Computed values

gas-phase reaction InMe2(NiPr2) → InMe2 + NiPr2
functional: ωB97M(2)//PBE0-D3(BJ)
remark: not checked against measurements
bond dissociation enthalpy at 298 K: 269.3 kJ/mol

wurtzite beryllium monoxide, As_O center
functional: DD-RSH-CAM
remark: a further charge may be stable; this method missed its lab check
highest stable charge: 5 e
lowest stable charge: -1 e

Ti2AlC (P63/mmc), H migration by the interstitial mechanism, no tunneling, in the fastest direction, within the (001) plane
functional: r2SCAN + harmonic transition-state theory
remark: not checked against measurements
log10 of the diffusivity in m²/s (100 °C): -11.1
log10 of the diffusivity in m²/s (400 °C): -8.9
log10 of the diffusivity in m²/s (800 °C): -8.0
activation energy of diffusion (Arrhenius slope at 400 °C): 0.35 eV
log10 of the diffusion prefactor D0 in m²/s (400 °C): -6.3

amorphous InGaZnO4 of low density (5.53 g/cm³), O atom (bonded to 2 In, 1 Ga and 1 Zn; 2.62 Å from the defect) at interstitial H (charge -1; as a hydroxyl; nearest metals Zn at 2.4 Å, Ga at 2.4 Å, Ga at 2.5 Å, Ga at 2.6 Å and In at 2.7 Å)
functional: r2SCAN
remark: such values missed their lab check; a learned potential made the glass; metals trap two of the electrons, and in HSE06 such forms are almost never as stable as charge +1; includes a lasting rearrangement of the glass
quadrupole coupling C_Q of ¹⁷O: 1.94 MHz
field-gradient asymmetry η: 0.03